First-principles data

Calculations on Zn3SeTe2 (P3m1) (+2% biaxial strain in the (0001) plane) with r2SCAN yield a hole mass (harmonic mean over directions) of 0.298 m_e, an energy relative to the unstrained cell of 6.805 meV/atom and a mean in-plane stress, positive in tension of 2.065 GPa.
Calculations on trigonal ZnCdTe2 (P3m1) with PBE yield a hole mass (harmonic mean over directions) of 0.216 m_e.